First-principles data

the gas-phase ion-pair formation e⁻ + Ga(NCO)3 → Ga(NCO)2⁺ + NCO⁻ + e⁻ by r2SCAN-D4//ωB97X-D3(BJ) (remark: not checked against measurements) => thermochemical threshold at 0 K 8.83 eV
clean Cu(111), HfCl4 adsorbed on a full inhibitor layer of HCOOH (bound by HCOOH → CHO2* + ½ H2; 6.7 per nm²), 1.48 nm² cell by r2SCAN+rVV10 (remark: not checked against measurements; the inhibitors move aside, over an unknown barrier) => adsorption energy of the intact molecule, negative when bound -1.77 eV
diamond-cubic germanium, substitutional K by HSE06 + a hydrogenic model with r2SCAN's band mass (remark: an unsure finite-size correction; not converged with the cell's size; spin-orbit coupling matters here, and is left out; this method missed its lab check) => (1-/0) defect level above the top of the valence band 0.01 eV, (1-/0) defect level below the bottom of the conduction band 0.75 eV
m-zirconium oxide, Cu substitutional on Zr, in its lowest form at each charge by DD-r2SCAN (remark: the spin is unsure; not checked against measurements) => charge-state -1 relaxation volume, Fermi level pinned to the valence band edge -1.8 Å^3, trace of the relaxation volume tensor for q = -1, EF at the CBM -2.1 Å^3, slope of defect formation energy vs. (001) biaxial tensile strain, charge state -1, Fermi level at VBM -16 meV/%, dE_f/dε (uniaxial stress ∥ [100], tensile ε > 0, q = -1, EF = E_VBM) 7 meV/%
clean W(110), reaction HfCpCl3 → Hf(C5H5)Cl2* + Cl* (HfCpCl3 = trichloro(cyclopentadienyl)hafnium) at a full inhibitor layer of acetic acid (bound by AcOH → C2H3O2* + ½ H2; 7.4 per nm²), 1.48 nm² cell by r2SCAN+rVV10 (remark: the inhibitors move aside, over an unknown barrier) => net Bader charge of the reacting W atom at the TS 0.18 e, net Bader charge of the reacting Hf atom at the TS 2.41 e, net Bader charge of the reacting Cl atom at the TS -0.68 e
gaseous trimethylarsine (AsMe3), As atom (bonded to 3 C), isolated molecule by r2SCAN ΔSCF on r2SCAN+rVV10 geometries (remark: its lab check passed, but lacked some of these elements) => As 3d5/2 CLS relative to As coordinated to 3 H in an isolated AsH3 molecule -1.23 eV, As 3d5/2 initial-state shift vs. As bound to 3 H in AsH3(g) -0.53 eV, As 3d5/2 final-state shift (screening part only) vs. As bonded to 3 H in AsH3(g) -0.70 eV
β-trisilicon tetranitride [P6_3/m], Mg substitutional on Si, charge -1, Cs symmetry, local vibrational mode: the 2nd highest of 3, mostly of atoms other than the defect's Mg by DFT-r2SCAN => KE(N)/KE(mode) for N at 1.92 Å from defect Mg (higher ratio of 2 such atoms) 0.40, fraction of the mode's kinetic energy on an N atom 1.92 Å from the defect's Mg (smaller fraction of 2 such atoms) 0.32, fractional contribution to the kinetic energy of the mode from one nitrogen atom located 1.93 Å from the defect magnesium 0.04
amorphous InGaZnO4 of low density (5.24 g/cm³), O atom (bonded to 1 Ga and 2 Zn; 2.80 Å from the defect) at an O vacancy holding one H (charge +1; as H on metal; the missing O was bonded to 2 Ga and 1 Zn; nearest metals Ga at 1.9 Å, Zn at 2.7 Å, Ga at 3.1 Å, Zn at 3.2 Å and Ga at 3.3 Å) by HSE06 on r2SCAN geometries (remark: such values missed their lab check; a learned potential made the glass) => oxygen-17 quadrupolar coupling C_Q 5.82 MHz
(100) facet of HfN, Hf/N-terminated, with adsorbed NO, 1.03 nm² cell by rev-vdW-DF2 (remark: the surface itself rearranges; at best metastable in rev-vdW-DF2; a structure isn't fully relaxed; may be far too high, as forms that rebuild the surface were set aside) => Φ(θ = 7.8 nm⁻²) 6.24 eV, average Bader charge per adsorbate at a coverage of 7.8 nm⁻² -1.50 e
conversion of MoH2* and H* to MoH* and H2* on the mixed Mo–N termination of β-Mo2N(001) by harmonic transition-state theory on optB88-vdW//rev-vdW-DF2 (remark: the same calculation in rev-vdW-DF2 missed its lab check on barriers) => 200 °C forward rate constant per site at unit coverages, log10(k/s⁻¹) 2.8, 300 °C forward rate constant per site at unit coverages, log10(k/s⁻¹) 4.7, 400 °C forward rate constant per site at unit coverages, log10(k/s⁻¹) 6.0, log10 of the site-normalized backward rate constant in s⁻¹ at unit coverages, 300 °C 12.4
gas-phase ion-pair formation e⁻ + GeCl2(NMe2)2 → GeCl(NMe2)2⁺ + Cl⁻ + e⁻ by PBE0-D3(BJ)//ωB97X-D3(BJ) (remark: not checked against measurements) => thermochemical threshold at 0 K 6.94 eV
gas-phase reaction AlPhCl2 → AlCl2 + Ph by a collision-limit estimate on ωB97M-V//PBE0-D3(BJ) (remark: not checked against measurements) => log10 of an upper bound on the high-pressure rate constant in s⁻¹ at 200 °C -24.9, log10 of an upper bound on the high-pressure rate constant in s⁻¹ at 300 °C -17.1, log10 of an upper bound on the high-pressure rate constant in s⁻¹ at 400 °C -11.6
Si-doped tetragonal HfO2 (P42/nmc) with 6.25% of the cation sites substituted, clamped to the polar phase's (001) plane at +2% biaxial strain, in its own lowest orientation, one quasi-random Hf30Si2O64 cell by DFT (LDA) (remark: not checked against measurements; the tetragonal cell is distorted, and is tetragonal only on average) => average ion-clamped dielectric constant ε∞ 4.94
Cl_ad on free-standing ML phosphorene by r2SCAN+rVV10 (remark: such values missed their lab check) => (0/1+) defect level above the top of the valence band -0.06 eV, (0/1+) defect level below the bottom of the conduction band 1.09 eV, ε(+1/0) vs. vacuum -5.25 eV, (1-/0) defect level above the top of the valence band 0.86 eV, (1-/0) defect level below the bottom of the conduction band 0.17 eV, ε(0/-1) vs. vacuum -4.34 eV
diamond cubic elemental silicon, substitutional Pt, charge +1, 1 unpaired electron by DFT-r2SCAN (remark: rough, as its electronic state depends on the k-points) => distance of the platinum atom from its nominal lattice position 0.07 angstrom
adsorbed CHCCCHCHC on Al/Ir-terminated IrAl(110) by optB88-vdW//rev-vdW-DF2 (remark: the same calculation in rev-vdW-DF2 missed its lab check) => formation energy with CH4(g) and H2(g) as reference states 8.08 eV
an O vacancy near the interface of Al2O3 on 4H-SiC(0001), 3.4 Å into the amorphous Al2O3 from interface 1, the Si face, (0001), of 4H-SiC against Al2O3, at a site bonded to 3 Al by DFT-HSE06 (remark: one site in one model) => total spin magnetization in charge state 0 0.00 μ_B, R_min(Al-Al) across the vacancy (charge 0) 2.94 angstrom
adsorbate-free anatase TiO2(101), ordered monolayer of the amine C10H6F17N (R-NH2 → RNH2*, R = 1H,1H,2H,2H-perfluorodecyl), 2.58 molecules per nm², 1 per cell by rev-vdW-DF2 (remark: this kind of calculation missed its lab check; such changes were mostly too negative) => coating-induced vacuum level shift without band bending -1.25 eV
In-Ga-O in the amorphous phase (In:Ga at. ratio 1:1), In atom (with a share of the trapped electrons; neighbours O at 2.10, 2.13, 2.28, 2.28 and 2.40 Å; nearest metal Ga at 2.76 Å; 1.99 Å from the defect) at an O vacancy (charge 0; the missing O was bonded to 3 In and 1 Ga; nearest metals Ga at 1.7 Å, In at 2.0 Å, In at 2.5 Å, In at 2.7 Å and In at 3.2 Å) by DFT-r2SCAN (remark: such values missed their lab check, which had only other elements; a learned potential made the glass; it may ionize in a larger cell; the sign means little, as η is near 1) => ¹¹⁵In C_Q -268 MHz, EFG asymmetry parameter η 0.89
layered hexagonal (held flat) AlN with Be on 6.25% of the cation sites and compensating vacancies on 2.08% of the N sites, stress-free, one quasi-random Al45Be3N47 cell by r2SCAN+rVV10 (remark: not checked against measurements) => unit-cell edge length a 3.277 angstrom, unit-cell edge c 4.137 angstrom
a-Al2O3 with an OH site density of 7.2 sites/nm², H2 adsorbed on a full inhibitor layer of butylphosphonic acid (bound by BuPO3H2 + OH* → PC4H10O3* + H2O; 5.4 per nm²), 1.11 nm² cell, gas at 10 Pa by transition-state theory on ωB97M-V//r2SCAN+rVV10 (remark: r2SCAN+rVV10 missed its lab check on layers' densities and losses; one patch of a glass that a learned potential made; the reference surface relaxed to a lower form; the slab has a lower form) => base-10 logarithm of the equilibrium fractional coverage of the intact adsorbate at 250 °C, without reactions -7.7
post-reaction complex of the ligand exchange Ga(C2H5)3 + AlH3 → GaH(C2H5)2 + AlH2(C2H5) in the gas phase, singlet by ωB97X-D3(BJ) => d(Al–C) for the bond formed by the reaction 1.95 angstrom, Al–C Mayer BO (bond made in the reaction) 1.05
layered hexagonal (held flat) GaN with Ca on 12.5% of the cation sites and Hf on 12.5% of the cation sites, stress-free, one quasi-random Ga36Ca6Hf6N48 cell by HSE06 on r2SCAN+rVV10 geometries (remark: this method missed its lab check) => calculated E_gap (counting any defect levels) 2.28 eV
Si0.5Ge0.5(100)-(2×1), with one H on each dimer atom versus amorphous SiO2 with 4.1 OH per nm², initial uptake of methylsilane with no inhibitor, precursor at 10 Pa by transition-state theory on optB88-vdW//r2SCAN+rVV10 (no better than guessing on published processes) (remark: r2SCAN+rVV10 missed its lab check on sticking probabilities; first steps on ideal surfaces, not a film's selectivity; one patch of a glass that a learned potential made; the slab has a lower form; this approach missed its lab check on selectivity) => log10 of the uptake rate on H-terminated SiGe over that on SiO2 (400 °C) -3.3, log10 of the uptake rate on H-terminated SiGe over that on SiO2 (500 °C) -2.8, log10 of the uptake rate on H-terminated SiGe over that on SiO2 (600 °C) -2.3
boron at the Σ7 (0001) twist grain boundary in hexagonal close-packed ruthenium, most stable interstitial site, one solute atom per 1.33 nm² by DFT-r2SCAN (remark: this method missed its lab check) => energy change on moving the solute from an interstitial site in bulk Ru to the segregation site -1.34 eV
perovskite polymorph of SrTiO3, (110) film at -3% biaxial strain, space group Imm2, pseudocubic axes a ≤ b, single domain at 0 K and fixed strain by r2SCAN+rVV10 with PBEsol's Born charges and ε∞ (remark: this method missed its lab check; a very soft mode makes the permittivity uncertain normal to the film; functionals disagree on whether it's polar; the cell is polar, so this may be a frozen ferroelectric's response; omits the quantum motion that keeps real SrTiO3 non-polar) => average static dielectric constant 314, static dielectric constant perpendicular to the film 580, εs along a 433, static dielectric tensor component εbb 434, static dielectric constant along c 74.2
surface reaction AlBr2* → AlBr* + Br* on the Al-terminated γ-TiAl(110) surface by optB88-vdW//rev-vdW-DF2 (remark: the same calculation in rev-vdW-DF2 missed its lab check) => reaction barrier measured from the adsorbed reactant 0.28 eV
adsorbed Rh(C2H5)Cl2 on Al/Rh-terminated RhAl(110) by r2SCAN+rVV10//rev-vdW-DF2 (remark: the same calculation in rev-vdW-DF2 missed its lab check) => energy of formation from Rh(s), CH4(g), HCl(g) and H2(g) -0.41 eV
Ga-Zn-O in the amorphous phase (Ga:Zn at. ratio 5:1), O atom (bonded to 3 Ga; 3.76 Å from the defect) at an O vacancy holding two H (charge +2; as one H on metal and a hydroxyl; the missing O was bonded to 2 Ga and 2 Zn; nearest metals Ga at 1.8 Å, Zn at 2.2 Å, Ga at 2.3 Å, Zn at 2.5 Å and Ga at 3.2 Å) by LAK on r2SCAN geometries (remark: such values missed their lab check; a learned potential made the glass) => oxygen-17 quadrupolar coupling C_Q 3.99 MHz
In-Zn-O in the amorphous phase (In:Zn at. ratio 5:1), O atom (bonded to 4 In at 2.08 to 2.27 Å), defect-free, quenched sample 1 by LAK on r2SCAN geometries (remark: such values missed their lab check; a learned potential made the glass) => oxygen-17 quadrupolar coupling C_Q 2.52 MHz
CaF2 [Fm-3m], Si on Ca's site by G₀W₀@r2SCAN + r2SCAN relaxation energies (remark: the host's gap may be too narrow; not converged with the cell's size; not checked against measurements) => (0/2+) defect level above the top of the valence band 7.53 eV, (1-/0) defect level above the top of the valence band 9.63 eV
zinc-blende SiGe [F-43m], C on Si's site next to interstitial H, an ordered alloy, charge 0, spin 1/2, about C3v symmetry by DD-PBE0 on HSE06 geometries => spin population summed over all C atoms 0.06 electrons, spin population summed over all Ge atoms 0.60 electrons, spin population summed over all H atoms 0.12 electrons, spin population summed over all Si atoms 0.23 electrons